Task: estimate the PET-MAD-S 1.6 (machine-learned potential) result for GeSi5 (space group P2/c).
Answer: average volume per atom 20.6 Å3/atom

Q: What does DFT-PBEsol give for Mn₆Rh₅Pd (space group Cmmm, No. 65)?
A: The average volume per atom is 13.5 Å3/atom.